At the HSE06 level, In₂CaBa₂P₄ in C2/m shows an electronic part of the relative permittivity (εel) of 8.69, a refraction index of 2.95, a birefringence of 0.169, a below-gap reflectance of 0.243 and an electronic polarizability volume of 41.4 Å³ per formula unit.
At the r2SCAN+U and HSE06 level, GaInMnO₄ in Imma shows an electronic part of the relative permittivity (εel) of 4.00, an ionic dielectric constant ε_ion of 6.94, a refraction index of 2.00, a birefringence of 0.040, a below-gap reflectance of 0.111 and an electronic polarizability volume of 9.88 Å³ per formula unit.
At the r2SCAN+U and HSE06 level, V₃MgO₆ in P1 shows an electronic part of the relative permittivity (εel) of 4.91, an ionic dielectric constant ε_ion of 7.30, a refraction index of 2.22, a birefringence of 0.243, a below-gap reflectance of 0.143 and an electronic polarizability volume of 15.2 Å³ per formula unit.
At the HSE06 level, CrKF₆ in R3̄ shows an electronic part of the relative permittivity (εel) of 2.41, a refraction index of 1.55, a birefringence of 0.017, a below-gap reflectance of 0.047 and an electronic polarizability volume of 8.42 Å³ per formula unit.
At the HSE06 level, GaMgYS₄ in Imma shows an electronic part of the relative permittivity (εel) of 5.61, a refraction index of 2.37, a birefringence of 0.017, a below-gap reflectance of 0.165 and an electronic polarizability volume of 21.9 Å³ per formula unit.
At the HSE06 level, SrMg2Ti2O7 in Imm2 shows an electronic part of the relative permittivity (εel) of 4.24, a refraction index of 2.06, a birefringence of 0.104, a below-gap reflectance of 0.120 and an electronic polarizability volume of 16.5 Å³ per formula unit.
At the r2SCAN and HSE06 level, Cr₄AlCuSe₈ in F4̄3m shows an electronic part of the relative permittivity (εel) of 9.30, an ionic dielectric constant ε_ion of 1.93, a refraction index of 3.05, a birefringence of 0.000, a below-gap reflectance of 0.256 and an electronic polarizability volume of 50.6 Å³ per formula unit.
According to HSE06, HfBi₂CaO₆ in R3 has an electronic part of the relative permittivity (εel) of 4.74, a refraction index of 2.18, a birefringence of 0.049, a below-gap reflectance of 0.137 and an electronic polarizability volume of 19.9 Å³ per formula unit.
According to HSE06, Ca2YWO6 in P21/c has an electronic part of the relative permittivity (εel) of 4.24, a refraction index of 2.06, a birefringence of 0.029, a below-gap reflectance of 0.120 and an electronic polarizability volume of 16.1 Å³ per formula unit.
At the r2SCAN and HSE06 level, Na2CuP4O12 in C2/c shows an electronic part of the relative permittivity (εel) of 2.40, an ionic dielectric constant ε_ion of 3.66, a refraction index of 1.55, a birefringence of 0.040, a below-gap reflectance of 0.046 and an electronic polarizability volume of 18.4 Å³ per formula unit.
According to r2SCAN, magnetoplumbite-type lead hexaaluminate (remark: has imaginary modes) has an electronic part of the relative permittivity (εel) of 3.41, a refraction index of 1.85, a birefringence of 0.025, a below-gap reflectance of 0.088, an electronic polarizability volume of 31.5 Å³ per formula unit and a highest polar longitudinal optical phonon frequency of 892 cm-1.
At the HSE06 level, CuInW2O8 in C2/c shows an electronic part of the relative permittivity (εel) of 5.71, a refraction index of 2.39, a birefringence of 0.275, a below-gap reflectance of 0.168 and an electronic polarizability volume of 20.2 Å³ per formula unit.